Calculated properties

Task: estimate the GGA-PBEsol result for CdZn3SeTe3 (#156) (remark: doubtful: the gap is so narrow that the bands may be inverted).
Answer: m_e* 0.07 m0

In experiments on SiO2 (amorphous), the electron mass is 0.5 m_e (film, tunnelling effective mass, thermally grown thin oxide, Fowler-Nordheim tunnelling).
Q: What does r²SCAN give for high quartz (SiO2) (+1% uniaxial strain parallel to [0001])?
A: The m_e* is 0.52 m0.

In experiments on GaN (F-43m), the electron mass is 0.15 m_e (zincblende, band edge).
Q: What does rev-vdW-DF2 give for zinc-blende GaN?
A: The m_e* is 0.13 m0.

Q: What does GGA-PBE give for InCrO3 (Pna21)?
A: The m_e* is 0.35 m0.

Q: What does MS2 give for W3MoO12 (#107) (+0.8% uniaxial strain parallel to [001])?
A: The m_e* is 0.24 m0.

Task: estimate the PW91 result for LaCuOS (P4/nmm) (+0.5% biaxial strain in the (110) plane) (remark: doubtful).
Answer: m_e* 0.72 m0

Q: What does DFT-LDA give for HfSeS (P-3m1) (+3% biaxial strain in the (0001) plane, other dimensions held)?
A: The m_e* is 0.52 m0.

Task: estimate the LDA+SOC result for Sn2HfGeP4 (Cm).
Answer: m_e* 0.57 m0